First-principles data

Task: estimate the PBEsol ΔSCF on r2SCAN+rVV10 geometries result for a surface Ru atom (bonded to 6 Al and 4 Ru, and to N of the adsorbate; 0.2 Å above the adsorbate-free surface's top heavy atom; one of 2 alike) beside intact adsorbed SiMe2(NMe2)2 on clean (110)-oriented RuAl surface (surface coverage 1.00 nm⁻²) (remark: its lab check passed, but had no case like this).
Answer: ruthenium 3d5/2 core-electron binding energy shift (ΔCEBE) from the same level in the substrate 0.16 eV